{"compound": "ordered Ge0.25Si0.75", "space_group": "P-4m2, no. 115", "system": "tin incorporated on the germanium sublattice (Sn_Ge), ordered phase of the alloy, optimal growth conditions for incorporation, chemical potentials of 0 eV (Sn) and 0 eV (Ge) relative to their elemental references", "method": "r2SCAN with HSE06 band edges", "remark": "not checked against measurements", "energy of formation for net charge 0 with the electron chemical potential at the VBM [eV]": 0.58, "formation energy for EF in the middle of the band gap [eV]": 0.58}
{"compound": "anatase cell of 12 TiO2 units in which strontium replaces 1 of the titanium atoms and 1 oxygen atom is missing", "system": "most stable configuration found, fully relaxed cell, P1 symmetry", "method": "HSE06 on r2SCAN+rVV10 geometries", "remark": "not checked against measurements; the anatase cell is partly reconstructed", "computed bandgap energy [eV]": 4.26}
{"compound": "capacitor at V = 0 (film: wurtzite ZnO (0001), both electrodes: TaN (111) with N termination)", "system": "8 cation layers thick, rock-salt TaN strained to match the film, abrupt interfaces, single domain", "method": "HSE06 band edges on the r2SCAN+rVV10 line-up", "remark": "this method missed its lab check; an electrode reconstructed; sensitive to the k-mesh; carriers spilled into the film in r2SCAN+rVV10, so barriers and fields reflect a pinned band edge, not the interface", "n-type Schottky barrier with polarisation pointing away from the interface [eV]": -0.49, "Schottky barrier for electrons ΦBn (P toward the contact) [eV]": 0.21, "Φp (P pointing away from the interface) [eV]": 3.05, "p-type Schottky barrier with polarisation pointing towards the interface [eV]": 2.34}
{"compound": "an isolated pair of neutral La and Hg atoms", "system": "lowest electronic state found, classical scattering by the repulsive part of the potential, by centre-of-mass energy", "method": "scalar-relativistic LDA", "remark": "not checked against measurements", "elastic momentum-transfer cross section Qm at 100 eV [Å²]": 5.91, "elastic momentum-transfer cross section Qm at 300 eV [Å²]": 3.88, "elastic momentum-transfer cross section Qm at 1000 eV [Å²]": 2.30, "elastic momentum-transfer cross section Qm at 3000 eV [Å²]": 1.30}
{"compound": "complexation reaction [BiF(H2O)7]²⁺ + F⁻ → [BiF2(H2O)5]⁺ + 2 H2O in water", "method": "LC-ωPBE-D3(BJ)/SMD//B3LYP-D4 with no outer waters", "remark": "the same calculation in ωB97M-V/SMD missed its lab check; the method's mean absolute error on like measurements is 8.8 log units", "log10 of the complex formation constant at 25 °C": 19.7}
{"compound": "amorphous AlF3", "system": "reaction Al* + F* + HCOOH(g) → Al(HCOO)* + HF(g) at a top Al atom (originally bonded to 5 F), 1.39 nm² cell", "method": "rev-vdW-DF2//r2SCAN+rVV10", "remark": "not checked against measurements; one site of one small amorphous model", "ΔE of ligand uptake [eV]": -0.37}
{"compound": "alpha-Ga2O3", "space_group": "R-3c", "system": "Nb on Ga's site", "method": "r2SCAN with HSE06 band edges", "remark": "a further charge may be stable", "maximum stable charge state, q_max [e]": 2, "minimum stable charge q_min [e]": 1}
{"compound": "fluorinated rutile-type SnO2(110) bearing 4.7 terminal and 4.7 bridging F per nm², following O-to-F exchange of 0.8 O/nm² (2 F per O)", "system": "reaction O(surface) + F2(g) → 2 F(surface) + 1/2 O2(g), surface unit cell of 1.29 nm²", "method": "RPBE//r2SCAN+rVV10", "remark": "not checked against measurements; a rebuilt layer, which a real surface needn't reach; sensitive to the slab's thickness", "mean ΔE_rxn from zero up to this coverage [eV]": -3.22}
{"compound": "atomic F adsorbed on GaN(0001), with three Cl for every four top Ga atoms", "system": "at an adsorbate coverage of 0.95 per square nanometre", "method": "HSE06-D3//r2SCAN+rVV10", "remark": "not checked against measurements; the slab has an unscreened polarization field; at best metastable, as a reacted form is lower in r2SCAN+rVV10", "electronic adsorption energy ΔE_ads, exothermic negative [eV]": -2.08, "ΔE_ads relative to ½ F2(g) [eV]": -1.31}
{"compound": "vitreous Si2N2O", "system": "reaction Si-O + NH3 → Si-NH2 + H-O of one molecule with one Si-O bond, final state, one site selected for a low TS, site geometry: d(Si–O) = 1.63 Å, ∠Si–O–Si = 122°, neighbors: 3 O + 1 N (attacked Si), 2 Si (leaving O)", "method": "r2SCAN+rVV10", "remark": "a learned potential made the glass; the attacked bond doesn't fully break", "Bader charge on the attacked Si atom [e]": 3.19, "net Bader charge on the departing O [e]": -1.52, "Bader effective charge of the N atom originating from the molecule [e]": -1.60, "Bader charge on the transferred H atom [e]": 0.67}
{"compound": "a-InGaZnO4 (low density, 5.24 g/cc)", "system": "In atom (bonded to 6 O; 3.57 Å from the defect) at interstitial H (charge -1; as a hydroxyl; nearest metals Ga at 2.5 Å, In at 2.6 Å, In at 2.8 Å, In at 2.8 Å and In at 3.1 Å)", "method": "HSE06 on r2SCAN geometries", "remark": "such values missed their lab check, which had only other elements; a learned potential made the glass; metals trap two of the electrons, and in HSE06 such forms are almost never as stable as charge +1; the sign means little, as η is near 1", "¹¹⁵In quadrupole coupling C_Q (eQV_zz/h) [MHz]": 198}
{"compound": "N in place of one Si atom in the top plane of the Si-terminated IrSi(011) surface", "system": "axes b < a < c", "method": "r2SCAN+rVV10 on rescaled rev-vdW-DF2 geometries", "remark": "the same calculation in rev-vdW-DF2 missed its lab check on pure metals", "substitution energy E_sub with NH3 gas minus 3/2 H2 as the N reservoir and solid Si as the Si reservoir [eV]": 3.94, "seg. energy (ref. like site at depth 4.5 Å, negative favors this site) [eV]": -1.57}
{"compound": "clean (110) surface of tungsten", "system": "MoF6 adsorbed on a full inhibitor layer of trimethoxy(propyl)silane (bound by Si(nPr)(OMe)3 → SiC5H13O2* + CH2O* + ½ H2; 2.0 per nm²), 1.48 nm² slab cell, gas phase at 10 Pa", "method": "transition-state theory on r2SCAN+rVV10", "remark": "not checked against measurements; the adsorbed precursor is ionized, so this holds only at about one per cell; with estimated vibrations", "log10 θeq of the intact molecule at 400 °C, neglecting reactions": 0.0}
{"compound": "Pb single atom on pristine 1H-phase MoTe2 monolayer, free-standing", "method": "RPBE on r2SCAN+rVV10 geometries", "remark": "not checked against measurements", "trans-sheet penetration energy barrier measured from the as-landed position [eV]": 4.05}
{"compound": "amorphous SiO2 with 4.1 OH per nm²", "system": "Si atom (in SiH3; bonded to 3 H, and to O of the surface) of the adsorbed product of the step O-H* + Si2H6 → O-SiH3* + SiH4, coverage 0.69 per nm²", "method": "r2SCAN on r2SCAN+rVV10 geometries", "remark": "one small patch, and a learned potential made the glass; the surface is metastable, as it has a lower form; the product may have lower forms", "ground-state q_Bader(Si) [e]": 2.79, "Bader charge on Si in the core-hole state, including the charge of the hole [e]": 2.15, "increase in the adsorbate's Bader electron population with the core hole (an overestimate of the charge transfer)": 0.23}
{"compound": "gas-phase reaction Al(NEt2)3 + HF → AlF(NEt2)2 + HNEt2", "method": "ωB97M-V//PBE0-D3(BJ)", "remark": "not checked against measurements", "reaction enthalpy ΔHr at T = 298 K [kJ mol⁻¹]": -105.5, "free energy change ΔG for the reaction at 298 K, 1 bar [kJ mol⁻¹]": -120, "free energy change ΔG for the reaction at 500 K, 1 bar [kJ mol⁻¹]": -130, "free energy change ΔG for the reaction at 700 K, 1 bar [kJ mol⁻¹]": -140}
{"compound": "a-InGaZnO (In:Ga:Zn = 5:1:6)", "system": "O atom (bonded to 2 In and 2 Zn; 3.23 Å from the defect) at an O vacancy (charge +2; the missing O was bonded to 2 In and 2 Zn; nearest metals In at 2.5 Å, Zn at 2.6 Å, Zn at 2.6 Å, Zn at 2.6 Å and In at 2.7 Å)", "method": "LAK on r2SCAN geometries", "remark": "such values missed their lab check; a learned potential made the glass", "oxygen-17 quadrupolar coupling C_Q [MHz]": 3.22}
{"compound": "an isolated pair of neutral Be and Al atoms", "system": "lowest electronic state found", "method": "scalar-relativistic r2SCAN", "energy of the next electron configuration found above the lowest at 1.2 Å separation [eV]": 0.70, "energy of the next electron configuration found above the lowest at 1.8 Å separation [eV]": 0.34, "energy of the next electron configuration found above the lowest at 2 Å separation [eV]": 0.17, "energy of the next electron configuration found above the lowest at 2.2 Å separation [eV]": 0.58}
{"compound": "Al-site Ti at the [1-10] symmetric tilt Σ3 (111) grain boundary in CsCl-type RhAl", "system": "Γ = 1/0.61 atoms/nm²", "method": "PBEsol", "remark": "not checked against measurements", "lowest segregation energy, referenced to a substitutional site in bulk RhAl (negative values favour segregation) [eV]": -0.17}
{"compound": "B at the Σ11 (113)[1-10] symmetric tilt grain boundary of fcc Cu", "system": "Γ = 1/0.85 atoms/nm²", "method": "PBEsol", "remark": "the same calculation in r2SCAN missed its lab check", "solute binding energy at the most stable site relative to an interstitial site in bulk Cu, negative if bound [eV]": -1.23}
{"compound": "aluminum arsenide AlAs", "system": "oxygen incorporated on the arsenic sublattice (O_As)", "method": "DD-RSH-CAM", "remark": "a charge may not be stable; this method missed its lab check on levels", "zero-phonon energy for hole capture at a centre of charge 0 [eV]": 1.43, "Franck-Condon shift dFC for capture of a hole by a center of charge 0 [eV]": 0.50, "average phonon energy for hole capture in charge state 0 [meV]": 31, "lower bound on the electron–phonon coupling strength (Huang–Rhys S) for hole capture at defect charge 0": 15.8, "classical hole capture barrier (q = 0) [eV]": 0.44, "vertical emission energy for radiative hole capture by the 0 state [eV]": 0.93}
{"compound": "bixbyite In2O3", "system": "magnesium–vacancy defect pair (Mg_In–V_O), lowest formation energy configuration for each q", "method": "DD-r2SCAN", "remark": "its two charges lie on unlike sites or axes; not checked against measurements", "(2+/+) CTL above the VBM [eV]": 0.64, "pressure coefficient of the (+2/+1) charge transition level with respect to the valence band edge [meV/GPa]": -10, "linear pressure coefficient of E_CBM − ε(+2/+1) [meV/GPa]": 46}
{"compound": "polar orthorhombic (Pca21) ZrO2 with Sr on 3.12% of the cation sites and compensating vacancies on 1.56% of the O sites", "system": "(001) film at 0% biaxial strain, one quasi-random Zr31SrO63 cell, uniform polarization reversal with the polar and spacer layers swapping roles", "method": "r2SCAN+rVV10", "transition-state cell volume normalized per cation site [Å³]": 34.24, "computed bandgap energy (at the transition state) [eV]": 4.17}
{"compound": "a-InGaZnO (In:Ga:Zn = 1:2:1)", "system": "O atom (bonded to 3 Ga; 3.82 Å from the defect) at an O vacancy (charge +2; the missing O was bonded to 3 Ga; nearest metals Ga at 2.5 Å, Ga at 2.6 Å, Ga at 2.8 Å, Zn at 3.5 Å and Ga at 3.6 Å)", "method": "r2SCAN", "remark": "not checked against measurements; a learned potential made the glass; includes a lasting rearrangement of the glass; without the cell's charged background, about 0.2 eV higher per unit of positive charge; with the core hole its sign may differ", "initial-state contribution to the O 1s binding energy shift from the average over O atoms in the defect-free film [eV]": 0.17, "initial-state ΔBE(O 1s) vs. the same atom without the defect [eV]": -0.30}